Computed values

Task: estimate the PBEsol result for BeCu₂ZrS₄ (I4̄2m) (remark: doubtful).
Answer: hole eff. mass (directional harmonic avg.) 1.012 m_e

Q: What does PET-OMat-S (machine-learned potential) give for Zr₂PbP (P6₃/mmc)?
A: The lowest zone-center optical phonon frequency (negative if imaginary) is 47.25 cm^-1.

Q: What does HSE06 give for Tl₂CuAuI₆ (I4/mmm) (remark: doubtful: two programs disagree under PBEsol)?
A: The computed electronic band gap is 1.14 eV.

Task: estimate the PBEsol+DMFT result for BaAg₂CuF₈ (I4̄).
Answer: largest local d moment surviving at long times in the paramagnet 0.980 μ_B and highest instantaneous on-site magnetic moment of the d electrons 0.993 μ_B

Q: What does r2SCAN give for RuNiGe₂Si₂ (R3̄m)?
A: The V/N is 14.9 A^3/atom.

Task: estimate the rSCAN result for MoGa (Pm3̄m).
Answer: computed electronic band gap 0.00 eV

Q: What does HSE06 give for Cs₂TeO₂F₄ (I4/mmm) (remark: doubtful: the cell's symmetry or starting geometry may have kept it from a lower structure)?
A: The GH is 5.13 GPa and the isotropic Young's modulus in the Voigt–Reuss–Hill (VRH) scheme is 13.79 GPa.

Task: estimate the HSE06 result for Heusler CrNi₂Al.
Answer: computed electronic band gap 0.00 eV

Q: What does MS0 give for PbZrPI (R3m)?
A: The V/N is 30.3 A^3/atom.

Task: estimate the PBEsol result for K₄Na₂AsBi (P6̄m2).
Answer: bulk modulus K 15 GPa

Task: estimate the r2SCAN result for Cs2CdSnTeSe3 (Cmc21) (remark: doubtful).
Answer: CBM effective mass 0.65 m_e

Task: estimate the PET-OMAD-S (machine-learned potential) result for CsRbCd₂SbAs (P1).
Answer: V/N 32.0 A^3/atom